| Formula | Symmetry | Theory | Remark | Highest Γ-point phonon frequency [cm-1] |
|---|---|---|---|---|
| Pb₂Li₂O₃ | I2₁3 | HSE06 | without LO-TO splitting | 485 |